Simulation summary

At the rev-vdW-DF2 level, the reaction Si3H8* → SiH3SiHSiH3* + H* on Si-terminated CoSi2(111) precovered with 1.3 iPr-amd per nm² (1.49 nm² cell, iPr-amd: N,N'-diisopropylacetamidinate) (remark: this method missed its lab check on clean surfaces' barriers) shows an Ea from the adsorbed reactant of 0.65 eV and an apparent activation energy relative to the gas-phase reactant of 0.26 eV.
At the optB88-vdW//rev-vdW-DF2 level, the reaction RuCp2* → Ru(Cp)* + (Cp)* on Al-terminated RuAl(100) precovered with 22.3 Ru per nm² (1.61 nm² cell) (remark: the same calculation in rev-vdW-DF2 missed its lab check on clean surfaces' barriers; an adsorbate's ring lies on the surface, and has nearly left its metal; it may split as it lands; the program warned about an electronic state; the search may have missed a lower arrangement of the layer) shows an Ea from the adsorbed reactant of 0.05 eV.
At the rev-vdW-DF2 level, the elementary step CH3CH2I* → CH3CHI* + H* on I-covered Rh(111) with 5.0 preadsorbed I atoms per nm² (1.01 nm² cell) (remark: this method missed its lab check on clean surfaces' barriers) shows an Ea from the adsorbed reactant of 1.01 eV, an activation energy of the reverse reaction from the separately adsorbed products of 0.73 eV and an apparent activation energy relative to the gas-phase reactant of 0.45 eV.
According to r2SCAN+rVV10//rev-vdW-DF2, the reaction SiBrCl3* → SiBrCl2* + Cl* on Si-terminated ZrSi2(021) (axes c < a < b) (remark: the same calculation in rev-vdW-DF2 missed its lab check; DFT didn't follow the whole path) has an Ea from the adsorbed reactant of 0.29 eV and an apparent activation energy relative to the gas-phase reactant of -0.12 eV.
At the rev-vdW-DF2 level, the reaction Al(CH3)2Cl* → Al(CH3)Cl* + CH3* on Al-terminated NiAl(100) (remark: this method missed its lab check; it probably has a faster way to split) shows an Ea from the adsorbed reactant of 0.00 eV and an apparent activation energy relative to the gas-phase reactant of -1.97 eV.
According to optB88-vdW//rev-vdW-DF2, the reaction CNH* → NH* + C* on Al/Cu-terminated η2-CuAl(001) (axes b < c < a) (remark: the same calculation in rev-vdW-DF2 missed its lab check; the surface itself rearranges) has an Ea from the adsorbed reactant of 1.08 eV.
According to RPBE//rev-vdW-DF2, the decomposition Mo((CH3)3CN)2(N(CH3)2)2(a) → Mo((CH3)3CN)2(N(CH3)2)(a) + N(CH3)2(a) on pre-covered Mo(110), 5.7 CH3 nm⁻² (1.75 nm² cell) (remark: the saddle has no imaginary mode on a rigid slab; getting through the layer probably has a higher barrier; the reactant is unbound in this method, so this means little) has an Ea from the adsorbed reactant of 4.31 eV.
According to optB88-vdW//rev-vdW-DF2, the reaction Al(CH3)ClF* → Al(CH3)F* + Cl* on Al-terminated D023-ZrAl3(110) (remark: the same calculation in rev-vdW-DF2 missed its lab check) has an Ea from the adsorbed reactant of 0.15 eV and an apparent activation energy relative to the gas-phase reactant of -1.84 eV.
At the RPBE//rev-vdW-DF2 level, the reaction Ru(acac)2(CO)2* → Ru(acac)2(CO)* + CO* on Ru(0001) precovered with 5.0 CH3 per nm² (1.59 nm² cell, acac: acetylacetonate) (remark: the reactant is unbound in this method, so this means little) shows an Ea from the adsorbed reactant of 0.26 eV.
According to rev-vdW-DF2, the fragmentation of adsorbed MoI4 into adsorbed MoI3 and one iodine adatom on the Si-terminated (112) face of tetragonal MoSi2 with silicon predeposited at an areal density of 16.9 atoms/nm² (1.24 nm² cell) (remark: this method missed its lab check on clean surfaces' barriers; the surface itself rearranges; the layer rearranges into a lower form than its reference; the layer has a lower arrangement that the search missed; counts from the reactant's rearranged layer) has an Ea from the adsorbed reactant of 0.28 eV.
According to rev-vdW-DF2, the reaction SiCl4* → SiCl3* + Cl* on Si-terminated IrSi(011) (axes b < a < c) precovered with 7.6 Si per nm² (1.57 nm² cell) (remark: this method missed its lab check on clean surfaces' barriers; the saddle is mainly another motion than the bond's breaking) has an Ea from the adsorbed reactant of 0.39 eV and an apparent activation energy relative to the gas-phase reactant of -0.04 eV.
At the RPBE//rev-vdW-DF2 level, the elementary step HfH(NH)Cl* → Hf(NH)Cl* + H* at the Hf/N-terminated (100) surface of HfN shows an Ea from the adsorbed reactant of 0.90 eV.
According to RPBE//rev-vdW-DF2, the reaction Ir(cod)(Cp)* → Ir(cod)* + (Cp)* on Ir(111) precovered with 5.6 CO per nm² (1.61 nm² cell, cod: 1,5-cyclooctadiene) (remark: the path may rise further; only an estimate, as no saddle converged; the reactant is unbound in this method, so this means little) has an Ea from the adsorbed reactant of 0.69 eV.
At the optB88-vdW//rev-vdW-DF2 level, the surface reaction Ta(NH2)I5* → TaI5* + NH2* on the N termination of ε-phase TaN(10-11) (remark: the same calculation in rev-vdW-DF2 missed its lab check; the path may rise further; only an estimate, as no saddle converged; a reactant or product has no intact minimum) shows an Ea from the adsorbed reactant of 0.22 eV.
According to RPBE//rev-vdW-DF2, the reaction SiCl4* → SiCl3* + Cl* on Ni-terminated δ-Ni2Si(100) (axes b < a < c) precovered with 3.8 SiCl per nm² (1.05 nm² cell) (remark: the saddle is mainly another motion than the bond's breaking; the reactant is unbound in this method, so this means little) has an Ea from the adsorbed reactant of 0.66 eV.
According to optB88-vdW//rev-vdW-DF2, the elementary step SiHCl3* → SiCl3* + H* on the Ni/Si-terminated NiSi(111) surface precovered by 0.6 iPr-dad nm⁻² (1.54 nm² cell, iPr-dad: 1,4-diisopropyl-1,4-diazabutadiene) (remark: the same calculation in rev-vdW-DF2 missed its lab check on clean surfaces' barriers) has an Ea from the adsorbed reactant of 0.32 eV and an apparent activation energy relative to the gas-phase reactant of -0.32 eV.